First-principles data

## Al₃Cs₃OSe₄S (P2₁/c)
r²SCAN results
volume: 31.8 Å³ per atom

## CdMgS₂ (R3m)
r2SCANh results
volume: 24.0 Å³ per atom